* rhombohedral Ge$_5$Si [R32], substitutional phosphorus on the silicon site, 1/8 substitution: DFT-HSE06 (remark: doubtful: it includes the strain energy of another functional's geometry) substitution energy 0.7 eV
* tetragonal Ba$_8$Bi$_5$Te [I$\bar{4}$], substitutional manganese on the bismuth site (site 2 of 2), 1/10 substitution: DFT-PBEsol substitution energy 4.1 eV
* A15 IrNb$_3$, substitutional lead on the niobium site, 1/24 substitution: DFT-r2SCAN substitution energy 1.8 eV
* MgZn6S7 [R3m], Cl substituting for S (site 7 of 7), 1 in 21: DFT-r2SCAN substitution energy 1.9 eV
* bridgmanite (MgSiO3) [Pnma], C substituting for O (4-fold site), 1 in 24: DFT (LDA) (remark: doubtful: it includes the strain energy of another functional's geometry) substitution energy 9.9 eV
* tetragonal Ba$_3$O$_5$Si [I4/mcm], substitutional chromium on the silicon site, 1/4 substitution: mBEEF (remark: doubtful: it includes the strain energy of another functional's geometry) substitution energy 3.5 eV
* tetragonal Cd$_3$Mg$_2$S$_4$Te [I$\bar{4}$m2], substitutional gallium on the cadmium site (next to 4 S), 1/15 substitution: MACE-MPA-0 (machine-learned potential) substitution energy 0.4 eV
* orthorhombic PtW [Amm2], substitutional iridium on the platinum site (next to 4 Pt and 8 W), 1/18 substitution: DFT-PBEsol substitution energy 0.1 eV
* monoclinic CoSi$_3$Zr$_3$ [C2/m], substitutional tantalum on the zirconium site (7-fold site), 1/18 substitution: DFT-PBEsol substitution energy 1.1 eV
* tetragonal MoSi$_2$Ta$_2$ [P4/mbm], substitutional aluminum on the silicon site, 1/12 substitution: DFT-HSE06 substitution energy 0.8 eV
* monoclinic AlGa$_3$In$_3$Sb$_7$ [Cm], substitutional tin on the indium site (site 2 of 3), 1/9 substitution: r2SCAN+rVV10 (remark: doubtful: the k-mesh, or the interpolation on it, may be too coarse) substitution energy 0.9 eV
* chalcopyrite As$_2$SiZn [I$\bar{4}$2d], substitutional bismuth on the arsenic site, 1/16 substitution: DFT-HSE06 (remark: doubtful: it includes the strain energy of another functional's geometry) substitution energy 1.4 eV
* delta′-NTi$_2$ [I4$_1$/amd], substitutional tungsten on the titanium site, 1/20 substitution: r2SCAN+SOC (remark: doubtful: it includes the strain energy of another functional's geometry) substitution energy 1.8 eV
* cubic K$_2$O$_6$RuSc [Fm$\bar{3}$m], substitutional calcium on the scandium site, 1/4 substitution: PET-OMAD-S (machine-learned potential) substitution energy 3.2 eV
* Ga3AlAs4 [P21], Zn substituting for Ga (site 3 of 3), 1 in 12: DFT-HSE06 substitution energy 0.6 eV
* tetragonal Ag$_5$MgSc$_4$ [P4/mmm], substitutional yttrium on the scandium site (site 2 of 2), 1/16 substitution: DFT-PBEsol substitution energy 0.0 eV
* trigonal Cd$_3$HgS$_6$Zn$_2$ [P3m1], substitutional phosphorus on the sulfur site (site 5 of 6), 1/18 substitution: r2SCAN+rVV10 substitution energy 2.3 eV
* cubic AgLaPt$_4$ [F$\bar{4}$3m], substitutional palladium on the platinum site, 1/16 substitution: DFT-HSE06 substitution energy 0.3 eV
* cubic F$_3$Rh [Fd$\bar{3}$m], substitutional oxygen on the fluorine site, 1/24 substitution: DFT-PBEsol substitution energy 1.0 eV
* Cu3Au-type Pt$_3$Ti, substitutional magnesium on the titanium site, 1/8 substitution: OFR2 (remark: doubtful: it includes the strain energy of another functional's geometry) substitution energy 0.1 eV
* tetragonal Ge$_3$Pd$_4$SiSr$_2$ [P$\bar{4}$m2], substitutional platinum on the palladium site (site 3 of 3), 1/16 substitution: DFT-PBEsol substitution energy -0.4 eV
* trigonal GaInPSb [P3m1], substitutional silicon on the phosphorus site, 1/9 substitution: BLYP (remark: doubtful: it includes the strain energy of another functional's geometry) substitution energy 1.1 eV
* h-N$_3$W$_2$, substitutional sulfur on the nitrogen site (3-fold site), 1/24 substitution: DFT (LDA) (remark: doubtful: it includes the strain energy of another functional's geometry) substitution energy -1.5 eV
* triclinic Cd$_2$MgSe$_3$ [P1], substitutional chlorine on the selenium site (site 1 of 6), 1/12 substitution: DFT-HSE06 (remark: doubtful: it includes the strain energy of another functional's geometry) substitution energy 1.0 eV
* monoclinic Br$_9$CsHf$_2$ [P2/c], substitutional selenium on the bromine site (site 2 of 5), 1/36 substitution: r2SCAN+D3(BJ) (remark: doubtful: it includes the strain energy of another functional's geometry) substitution energy 2.7 eV
* GeTaTe$_4$, substitutional bismuth on the germanium site in a sheet, 1/6 substitution: DFT-r2SCAN (remark: doubtful: the cells may differ in a second way, such as a distortion that only some of them made, so their differences needn't come from the stated change) substitution energy 0.4 eV
* Te4O9 [R-3], Au substituting for Te (6-fold site), 1 in 8: MS2 (remark: doubtful: it includes the strain energy of another functional's geometry) substitution energy 6.1 eV
* monoclinic Cu$_4$Si$_4$Y$_3$ [C2/m], substitutional lithium on the copper site, 1/12 substitution: DFT-PBEsol substitution energy 0.2 eV
* cubic HfZn$_4$Zr [F$\bar{4}$3m], substitutional yttrium on the hafnium site, 1/4 substitution: DFT (LDA) substitution energy -0.1 eV
* monoclinic Cu$_2$KNbSe$_4$ [Pm], substitutional nickel on the copper site (site 2 of 2), 1/8 substitution: DFT-HSE06 substitution energy -0.2 eV
* beta-Al$_2$O$_5$Ti, substitutional tungsten on the titanium site, 1/6 substitution: DFT-r2SCAN (remark: doubtful) substitution energy 5.2 eV
* tetragonal Hf$_3$Si$_2$ [P4/mbm], substitutional lutetium on the hafnium site (4-fold site), 1/24 substitution: TM (remark: doubtful: it includes the strain energy of another functional's geometry) substitution energy 0.7 eV